hexagonal Cu5Hg (#189) / BLYP / V/N 14 A^3/atom
tetragonal BiCu2In2Sb (#115), under 4 GPa / DFT (LDA) / V/N 21 A^3/atom